Simulation summary

* the gas-phase ligand exchange SiHI2CH3 + Al(CH3)3 → SiI2(CH3)2 + AlH(CH3)2: ωB97X-D3(BJ) newly formed Si–C bond distance in product 1 1.85 Å, Mayer bond order (MBO) of the newly formed Si–C bond in the first product 1.18, Si Hirshfeld charge (first product) 0.30 e, new Al–H bond length in the second product 1.59 Å, Mayer bond order of the second product's new aluminum–hydrogen bond 0.94, Hirshfeld charge on Al in the second product 0.55 e
* first transition state in the aqueous oxidation of the Si-C bond of Si(OH)2F-CH2SiH3 (a cluster model of SiC or SiCO) by H2SO5, 3 further explicit waters, etchant at 1 mol/L, its parts already together, multistep oxidation; at this point: Si-O forms and H transfer: B3LYP-D4/C-PCM r(Si–C_leaving) 1.857 Å, modulus of the imaginary frequency ω$_{i}$ 415 cm⁻¹, incipient Si–O bond length 2.026 Å, entering group–reaction centre–leaving group angle 85 deg
* the gas-phase protolysis SiH(CH3)3 + H2 → SiH2(CH3)2 + CH4: ωB97X-D3(BJ) length of the first reactant's silicon–carbon bond undergoing reaction 1.87 Å, Mayer bond order in reactant 1 of the Si–C bond involved in the reaction 1.11, Hirshfeld charge q_Si in reactant 1 0.36 e, length of the reacting H–H bond in the second reactant 0.76 Å, Mayer bond order of the reacting H–H bond in the second reactant 1.00
* transition state of the gas-phase protolysis SiI2(CH3)(N(CH3)2) + HI → SiI3N(CH3)2 + CH4, on the singlet potential energy surface: ωB97X-D3(BJ) breaking silicon–carbon bond distance 2.28 Å, Mayer bond order for the Si-C bond being cleaved 0.50, breaking hydrogen–iodine bond distance 2.22 Å, Mayer bond order for the H-I bond being cleaved 0.31, d(Si–I) of the forming bond 3.21 Å, Mayer bond order (MBO) of the Si–I bond being formed 0.35
* second transition state in the aqueous cleavage of the Si-C bond of Si(OH)3-CF3 (a cluster model of a low-k film, as made or after a plasma) by OH⁻, 3 further explicit waters, etchant at 1 mol/L, associative path; at this point: Si-C breaks and H transfer: B3LYP-D4/C-PCM r(Si–C_leaving) 2.835 Å, modulus of the imaginary frequency ω$_{i}$ 99 cm⁻¹
* second transition state in the aqueous cleavage of the Si-C bond of SiF3-CH=CH2 (a cluster model of a low-k film, as made or after a plasma) by F⁻, 3 further explicit waters, etchant at 1 mol/L, associative path; at this point: Si-O forms: B3LYP-D4/C-PCM r(Si–C_leaving) 1.865 Å, modulus of the imaginary frequency ω$_{i}$ 46 cm⁻¹, incipient Si–O bond length 2.770 Å, entering group–reaction centre–leaving group angle 179 deg
* saddle point for the gas-phase Si(CH$_{2}$CH$_{3}$)$_{2}$(CH$_{3}$)$_{2}$ + Zn(C$_{2}$H$_{5}$)$_{2}$ → Si(CH$_{2}$CH$_{3}$)$_{3}$(CH$_{3}$) + Zn(C$_{2}$H$_{5}$)(CH$_{3}$) ligand-exchange reaction, on the singlet potential energy surface: ωB97X-D3(BJ) breaking silicon–carbon bond distance 2.39 Å, Mayer bond order for the Si-C bond being cleaved 0.42, breaking zinc–carbon bond distance 2.10 Å, Mayer bond order for the Zn-C bond being cleaved 0.56, d(Si–C) of the forming bond 2.43 Å, Mayer bond order (MBO) of the Si–C bond being formed 0.41
* second intermediate in the aqueous cleavage of the Si-C bond of Si(OH)3-CH3 (a cluster model of a low-k organosilicate) by acid hydrolysis with H3O⁺, 4 further explicit waters, etchant at 1 mol/L, dissociative path; at this point: with the bond broken and nothing in its place: B3LYP-D4/C-PCM r(Si–C_leaving) 3.171 Å
* the first transition state in the aqueous oxidation of the Si-C bond of Si(OH)F2-CH3 (a cluster model of a low-k organosilicate) by H2SO5, 3 further explicit waters, etchant at 1 mol/L, its parts already together, multistep oxidation; at this point: Si-O forms and 2 H transfers: B3LYP-D4/C-PCM r(Si–C_leaving) 1.841 Å, modulus of the imaginary frequency ω$_{i}$ 196 cm⁻¹, incipient Si–O bond length 2.116 Å, entering group–reaction centre–leaving group angle 85 deg
* first transition state in the aqueous cleavage of the Si-C bond of Si(OH)2F-CH3 (a cluster model of a low-k organosilicate) by F⁻ with NH4⁺, 3 further explicit waters, etchant at 1 mol/L, its parts already together, associative path; at this point: Si-F forms: B3LYP-D4/C-PCM r(Si–C_leaving) 1.858 Å, modulus of the imaginary frequency ω$_{i}$ 146 cm⁻¹, incipient Si–F bond length 2.266 Å, entering group–reaction centre–leaving group angle 84 deg
* the reactant complex of the gas-phase ligand exchange Ga(C2H5)3 + SiCl(CH3)3 → Ga(C2H5)2Cl + Si(CH2CH3)(CH3)3, singlet: ωB97X-D3(BJ) Si–C separation for the bond created by the reaction 4.03 Å, bond order (Mayer) of the Si–C bond formed on going from reactants to products 0.00
* first transition state in the aqueous oxidation of the Si-C bond of Si(OH)2F-CH3 (a cluster model of a low-k organosilicate) by H2O2, 3 further explicit waters, etchant at 1 mol/L, multistep oxidation; at this point: Si-O forms and H transfer: B3LYP-D4/C-PCM r(Si–C_leaving) 1.863 Å, modulus of the imaginary frequency ω$_{i}$ 486 cm⁻¹, incipient Si–O bond length 1.949 Å, entering group–reaction centre–leaving group angle 87 deg
* first transition state in the aqueous cleavage of the Si-C bond of Si(OH)3-C2H5 (a cluster model of a low-k film, as made or after a plasma) by acid hydrolysis with H3O⁺, 3 further explicit waters, etchant at 1 mol/L, dissociative path; at this point: Si-C breaks and H transfer: B3LYP-D4/C-PCM r(Si–C_leaving) 2.014 Å, modulus of the imaginary frequency ω$_{i}$ 686 cm⁻¹